Task: estimate the ωB97M-V//ωB97X-D3(BJ) result for gaseous Y(NMe2)2 (name: bis(dimethylamido)yttrium) (remark: not checked against measurements).
Answer: adiabatic ionization potential 5.11 eV

Q: What does ωB97M-V//ωB97X-D3(BJ) give for gaseous LaCp(SiH3) (name: (cyclopentadienyl)(silyl)lanthanum) (remark: not checked against measurements)?
A: The AIE (cation rearranges) is 4.76 eV.

Q: What does ωB97M-V//ωB97X-D3(BJ) give for gaseous NbF3(OiPr) (name: trifluoro(isopropoxo)niobium) (remark: not checked against measurements)?
A: The adiabatic ionization potential is 6.90 eV.

Q: What does ωB97M-V//ωB97X-D3(BJ) give for gaseous ScCl(NiPr2) (name: chloro(diisopropylamido)scandium) (remark: not checked against measurements)?
A: The AIE (cation rearranges) is 5.62 eV.

Q: What does PBE0-D3(BJ)//ωB97X-D3(BJ) give for gaseous PdCp2 (name: bis(cyclopentadienyl)palladium) (remark: not checked against measurements; a ground state's spin is unsure; a structure keeps a stray imaginary mode)?
A: The adiabatic ionization potential is 5.90 eV.

Q: What does CCSD(T)//ωB97X-D3(BJ) give for gaseous Al(CH2SiMe3)Cl2 (name: dichloro(trimethylsilylmethyl)aluminium) (remark: not checked against measurements)?
A: The AIE (cation rearranges) is 9.12 eV, the EA_adiab is 0.94 eV and the anion vertical detachment energy is 2.01 eV.

Q: What does CCSD(T)//ωB97X-D3(BJ) give for gaseous PMe2(tBu) (name: (tert-butyl)dimethylphosphine) (remark: not checked against measurements)?
A: The adiabatic ionization potential is 7.59 eV.

Q: What does PBE0-D3(BJ)//ωB97X-D3(BJ) give for gaseous PtCp2 (name: bis(cyclopentadienyl)platinum)?
A: The adiabatic ionization potential is 5.90 eV.

Q: What does CCSD(T)//ωB97X-D3(BJ) give for gaseous SeMe(NiPr2) (name: (diisopropylamido)(methyl)selenium) (remark: not checked against measurements; the ion is at best metastable)?
A: The adiabatic ionization potential is 7.06 eV.